4H-SiC, pair made of substitutional gallium on the silicon site and substitutional oxygen on the carbon site, ground-state configuration in each charge state by DFT-r2SCAN (remark: its two charges lie on unlike sites or axes; not checked against measurements) → (+/0) thermodynamic transition level above the valence band edge 2.22 eV, dε(+1/0)/dP, referenced to the VBM 17 meV/GPa, pressure dependence of the (+1/0) level depth below E_C, d(E_C − E_T)/dP -15 meV/GPa
α-quartz SiO2 in P3_221, pair made of substitutional boron on the silicon site and a copper interstitial defect, spin-polarized, total moment 1 μB at charge state -1 and 0 μB at charge state -2, not the lowest-energy structure but a metastable one at charge state -2 by DD-r2SCAN (remark: one charge is never the lowest (negative U)) → (−/2−) thermodynamic transition level above the valence band edge 8.50 eV, (−/2−) thermodynamic transition level below the conduction band edge 2.08 eV
wurtzite GaN, pair made of substitutional cadmium on the gallium site and substitutional zinc on the gallium site, spin-polarized, total moment 1 μB at charge state -1 and 0 μB at charge state -2, not the lowest-energy structure but a metastable one at charge state -2 by DFT-r2SCAN (remark: the pair isn't bound at some charges; this method missed its lab check) → (−/2−) thermodynamic transition level above the valence band edge 0.94 eV, (−/2−) thermodynamic transition level below the conduction band edge 1.42 eV
ZrHfO4 in Pc, pair made of substitutional fluorine on the oxygen site and substitutional scandium on the hafnium site, chemically ordered alloy, most stable configuration at every charge state by DD-r2SCAN (remark: its two charges lie on unlike sites or axes; not checked against measurements) → (−/2−) thermodynamic transition level above the valence band edge 6.02 eV, dε(-1/-2)/dP, referenced to the VBM 19 meV/GPa, pressure dependence of the (-1/-2) level depth below E_C, d(E_C − E_T)/dP -6 meV/GPa
rutile GeO2 in P42/mnm, vanadium (V, which isn't a vacancy) on Ge's site, net spin 0 μB at charge +1 and 1 μB at charge 0 by DFT-HSE06 → (+/0) thermodynamic transition level above the valence band edge 0.73 eV, (+/0) thermodynamic transition level below the conduction band edge 3.04 eV
cubic Sc2O3, substitutional silicon on the oxygen site by DFT-HSE06 (remark: an unsure finite-size correction; the host's gap may be too narrow) → (6+/4+) thermodynamic transition level above the valence band edge 2.65 eV, (6+/4+) thermodynamic transition level below the conduction band edge 3.06 eV
β-Ga2O3, substitutional bismuth on the gallium site, Ga site in a shell of 6 O, mean radius 2.00 Å, charge states +1 and 0 with net moments of 1 μB and 0 μB respectively by DD-r2SCAN → (+/0) thermodynamic transition level above the valence band edge 2.76 eV, (+/0) thermodynamic transition level below the conduction band edge 2.78 eV
Zn4SeS3 in P-43m, silicon interstitial defect, chemically ordered alloy by G0W0 from r2SCAN + r2SCAN relaxation energies (remark: a lower state may be missing; a charge may not be stable; the host's gap may be too narrow; not converged with the cell's size; not checked against measurements) → (2+/+) thermodynamic transition level above the valence band edge 1.68 eV, (+/0) thermodynamic transition level above the valence band edge 1.70 eV, (0/−) thermodynamic transition level above the valence band edge 3.09 eV, (−/2−) thermodynamic transition level above the valence band edge 3.11 eV
Al7ScN8 in Cm, substitutional lithium on the scandium site, chemically ordered alloy by DFT-HSE06 (remark: the carriers may be the host's own; a charge may not be stable; the host's gap may be too narrow) → (3+/+) thermodynamic transition level above the valence band edge 0.41 eV, (3+/+) thermodynamic transition level below the conduction band edge 4.94 eV, (+/0) thermodynamic transition level above the valence band edge 0.76 eV, (+/0) thermodynamic transition level below the conduction band edge 4.59 eV
2H-AlN, pair made of substitutional zirconium on the aluminum site and interstitial nitrogen, ground-state configuration in each charge state by DD-r2SCAN (remark: not checked against measurements) → (0/2−) thermodynamic transition level above the valence band edge 4.91 eV, dε(0/-2)/dP, referenced to the VBM 1 meV/GPa, pressure dependence of the (0/-2) level depth below E_C, d(E_C − E_T)/dP 43 meV/GPa
BN in F-43m, platinum interstitial defect by G0W0 from r2SCAN + r2SCAN relaxation energies (remark: a lower state may be missing; the guest may have taken a host atom's site; not converged with the cell's size; spin-orbit coupling matters here, and is left out; less sure for a partly filled d or f shell; an unsure finite-size correction; the host's gap may be too narrow; not checked against measurements) → (2+/+) thermodynamic transition level above the valence band edge 2.00 eV
α-AlF3 in R-3c, Ca on Al's site by DD-RSH-CAM (remark: the host's gap may be too wide; this method missed its lab check) → (0/−) thermodynamic transition level above the valence band edge 4.55 eV, (0/−) thermodynamic transition level below the conduction band edge 10.97 eV
Zn7MgSe8 in F-43m, substitutional bismuth on the selenium site, ordered alloy, 16e site, CN = 4 (Zn), mean bond 2.47 Å by DD-RSH-CAM (remark: spin-orbit coupling matters here, and is left out; a charge may not be stable; this method missed its lab check) → (3+/2+) thermodynamic transition level above the valence band edge 0.21 eV, (3+/2+) thermodynamic transition level below the conduction band edge 2.99 eV
zinc-blende GaAs in F-43m, Te on As's site next to a vacancy of Ga, net spin 1 μB at charge -1 and 0 μB at charge -2 by DD-r2SCAN → (−/2−) thermodynamic transition level above the valence band edge 0.53 eV, (−/2−) thermodynamic transition level below the conduction band edge 0.82 eV
c-In2O3, substitutional selenium on the oxygen site, overall spin moment 1 μB when the defect charge is +5, 0 μB when it is +4 by DD-r2SCAN (remark: it has rearranged away from the named sites; one charge is never the lowest (negative U); an unsure charge correction; the host itself traps this carrier about as well) → (5+/4+) thermodynamic transition level above the valence band edge 0.57 eV, (5+/4+) thermodynamic transition level below the conduction band edge 2.95 eV
S-site Zn in free-standing 2H-MoS2 single layer by DFT-HSE06 (remark: such values missed their lab check) → (+/0) thermodynamic transition level above the valence band edge 0.40 eV, (+/0) thermodynamic transition level below the conduction band edge 1.82 eV, (+1/0) transition level referenced to vacuum -5.97 eV, (0/−) thermodynamic transition level above the valence band edge 1.80 eV, (0/−) thermodynamic transition level below the conduction band edge 0.42 eV, (0/-1) transition level referenced to vacuum -4.58 eV
single Ni adatom on a suspended As monolayer with the buckled hexagonal structure by r2SCAN+rVV10 (remark: such values missed their lab check) → (0/−) thermodynamic transition level above the valence band edge 2.02 eV, (0/−) thermodynamic transition level below the conduction band edge -0.10 eV, (0/-1) transition level referenced to vacuum -3.65 eV
Si-I, pair made of substitutional carbon and a sodium interstitial defect, overall spin moment 1 μB when the defect charge is 0, 0 μB when it is -1 by DFT-HSE06 (remark: one charge is never the lowest (negative U); the pair isn't bound at some charges) → (0/−) thermodynamic transition level above the valence band edge 0.72 eV, (0/−) thermodynamic transition level below the conduction band edge 0.42 eV
Al8SbAs7 in F-43m, tantalum interstitial defect, chemically ordered alloy by DD-RSH-CAM (remark: a lower state may be missing; spin-orbit coupling matters here, and is left out; less sure for a partly filled d or f shell; this method missed its lab check) → (2+/+) thermodynamic transition level above the valence band edge 0.96 eV, (2+/+) thermodynamic transition level below the conduction band edge 0.83 eV, (+/0) thermodynamic transition level above the valence band edge 1.41 eV, (+/0) thermodynamic transition level below the conduction band edge 0.38 eV
alpha-Al2O3 in R-3c, C on O's site, net spin 0 μB at charge +6 and 1 μB at charge +5, in a metastable form at charge +6 by HISS (remark: it has rearranged away from the named sites; one charge is never the lowest (negative U); the same atoms are lower as another defect; an unsure charge correction; this method missed its lab check) → (6+/5+) thermodynamic transition level above the valence band edge 1.64 eV, (6+/5+) thermodynamic transition level below the conduction band edge 7.80 eV
AlSb in F-43m, substitutional palladium on the aluminum site by G0W0 from r2SCAN + r2SCAN+rVV10 relaxation energies (remark: spin-orbit coupling matters here, and is left out; less sure for a partly filled d or f shell; a charge may not be stable; not converged with the cell's size; not checked against measurements) → (2−/3−) thermodynamic transition level above the valence band edge 1.80 eV
Al7InN8 in Cm, substitutional platinum on the aluminum site, ordered compound, not a random alloy, Wyckoff site 2a, 4 × N at d_avg = 1.91 Å by r2SCAN with HSE06 band edges (remark: spin-orbit coupling matters here, and is left out; less sure for a partly filled d or f shell; the host's gap may be too narrow) → (−/2−) thermodynamic transition level above the valence band edge 3.30 eV, (−/2−) thermodynamic transition level below the conduction band edge 1.23 eV
beta-YF3, substitutional hydrogen on the fluorine site, Wyckoff site 8d, coordinated by 3 Y and 8 F at an average distance of 2.55 Å by G0W0 from r2SCAN + r2SCAN relaxation energies (remark: the host's gap may be too narrow; a doubtful quasiparticle; not converged with the cell's size; not checked against measurements) → (2+/0) thermodynamic transition level above the valence band edge 6.10 eV
Al2MgO4 spinel, substitutional titanium on the magnesium site by DD-RSH-CAM (remark: less sure for a partly filled d or f shell; the host's gap may be too wide; this method missed its lab check) → (2+/+) thermodynamic transition level above the valence band edge 4.54 eV, (2+/+) thermodynamic transition level below the conduction band edge 4.70 eV, (+/0) thermodynamic transition level above the valence band edge 6.47 eV, (+/0) thermodynamic transition level below the conduction band edge 2.76 eV
antimonselite (Sb2Se3), magnesium interstitial defect by DFT-HSE06 (remark: a lower state may be missing; the guest may have taken a host atom's site; this method missed its lab check) → (2+/0) thermodynamic transition level above the valence band edge 1.05 eV, (2+/0) thermodynamic transition level below the conduction band edge 0.39 eV
tetragonal PbTiO3 in P4mm, Bi on Ti's site by DFT-HSE06 (remark: spin-orbit coupling matters here, and is left out; the host's gap is unsure; this method missed its lab check) → (+/−) thermodynamic transition level above the valence band edge 0.95 eV, (+/−) thermodynamic transition level below the conduction band edge 2.17 eV
AlGa3P4 in P-43m, substitutional tin on the gallium site, chemically ordered alloy by r2SCAN with HSE06 band edges + a hydrogenic model with r2SCAN's band mass (remark: this method missed its lab check) → (+/0) thermodynamic transition level above the valence band edge 2.25 eV, (+/0) thermodynamic transition level below the conduction band edge 0.04 eV
Ga7AlAs8 in F-43m, Mn on Ga's site, an ordered alloy, on the 4a site with 4 As neighbours at a mean 2.46 Å by r2SCAN with HSE06 band edges (remark: spin-orbit coupling matters here, and is left out; less sure for a partly filled d or f shell; this method missed its lab check) → (0/−) thermodynamic transition level above the valence band edge 0.29 eV, (0/−) thermodynamic transition level below the conduction band edge 1.20 eV
hafnon (HfSiO4), substitutional lanthanum on the hafnium site, overall spin moment 2 μB when the defect charge is +1, 1 μB when it is 0 by DD-r2SCAN → (+/0) thermodynamic transition level above the valence band edge 1.02 eV, (+/0) thermodynamic transition level below the conduction band edge 7.57 eV
Cr adatom on a freestanding 1T-phase HfS2 monolayer by r2SCAN+rVV10 with spin–orbit coupling (remark: depends on the cell's size; such values missed their lab check) → (−/2−) thermodynamic transition level above the valence band edge 2.04 eV, (−/2−) thermodynamic transition level below the conduction band edge -0.48 eV, (-1/-2) transition level referenced to vacuum -4.60 eV
baddeleyite (ZrO2), pair made of substitutional fluorine on the oxygen site and substitutional yttrium on the zirconium site, ground-state configuration in each charge state by DFT-HSE06 (remark: not checked against measurements) → (+/0) thermodynamic transition level above the valence band edge 0.30 eV, dε(+1/0)/dP, referenced to the VBM -1 meV/GPa, pressure dependence of the (+1/0) level depth below E_C, d(E_C − E_T)/dP -2 meV/GPa
SnZn2O4 in P4_122, substitutional yttrium on the tin site by DFT-HSE06 (remark: the host's gap may be too narrow; not checked against measurements) → (+/−) thermodynamic transition level above the valence band edge 0.80 eV, (+/−) thermodynamic transition level below the conduction band edge 2.51 eV